Computed values

GGA-PBEsol predicts that Al_{Ge} (site 2 of 2) in ordered Ge₀.₃Si₀.₇ (Cm) (1 in 9) (remark: doubtful: it includes the strain energy of another functional's geometry) has a substitution energy E_sub of 0.73 eV. r2SCAN+rVV10 gives Pb_{In} in ordered In₀.₂₅Ga₀.₇₅Se₀.₇₅S₀.₂₅ (P3m1) (under +2% of biaxial strain in the (0001) plane (on the ordered crystal's own axes), 1 in 4) (remark: doubtful: it includes the strain energy of another functional's geometry) a substitution energy E_sub of 1.64 eV. r2SCAN+D3(BJ) gives Ga_{Hg} in potassium mercury arsenide (KHgAs) (P6₃/mmc) (1 in 8) a substitution energy E_sub of 0.20 eV. r²SCAN predicts that Sr_{K} in tetragonal NbKO₃ (1 in 8) (remark: doubtful) has a substitution energy E_sub of -2.45 eV. GGA-PBE predicts that Mn_{Co} in fluorite-type CoSi₂ (Fm3̄m) (1 in 8) has a substitution energy E_sub of 1.28 eV. DFT-LDA gives Hg substituting for Al in Ti4AlGeC2 (P-6m2) (under -1.2% of biaxial strain in the (0001) plane (on the ordered crystal's own axes), 1 in 4) (remark: doubtful: it includes the strain energy of another functional's geometry) a substitution energy E_sub of 0.28 eV. GGA-PBEsol predicts that In_{Zr} in tetragonal ZrO₂ (1 in 8) (remark: doubtful: it includes the strain energy of another functional's geometry) has a substitution energy E_sub of 7.98 eV. PET-MAD-S 1.6 (machine-learned potential) predicts that N_{C} (site 2 of 3) in titanium carbide (Ti₈C₅) (R3̄m) (1 in 10) has a substitution energy E_sub of -2.26 eV. GGA-PBEsol predicts that Hf_{Zr} in zirconium tantalum carbide (ZrTa₄C₅) (R3̄m) (1 in 4) (remark: doubtful: two programs disagree under PBEsol) has a substitution energy E_sub of -0.20 eV. PET-OMAD-S (machine-learned potential) gives C_{B} in scandium rhodium boride (ScRh₃B) (R3̄m) (1 in 7) a substitution energy E_sub of 0.90 eV. BLYP gives Zr substituting for Hf in HfNI (R-3m) (1 in 8) (remark: doubtful: it includes the strain energy of another functional's geometry) a substitution energy E_sub of -0.06 eV. r²SCAN predicts that Cu_{Ni} (9-fold site) in Y-Ni-Al compound YNiAl (P31m) (1 in 9) has a substitution energy E_sub of 0.31 eV. DFT-LDA predicts that Mg_{Al} (next to 4 P) in ordered AlP₀.₇₅As₀.₂₅ (Amm2) (under -1.2% of biaxial strain in the (001) plane, 1 in 16) has a substitution energy E_sub of 1.09 eV. r²SCAN gives Si_{C} in Nb₅C₂N₃ (P6̄m2) (1 in 8) a substitution energy E_sub of 3.30 eV. DFT-LDA gives In_{Si} (site 2 of 2) in NiSi₃P₄ (I4̄2m) (1 in 12) (remark: doubtful: it includes the strain energy of another functional's geometry) a substitution energy E_sub of 0.72 eV. GGA-PBE gives Zn_{Ga} in a sheet of gallium selenide (GaSe) (1 in 18) a substitution energy E_sub of 0.85 eV.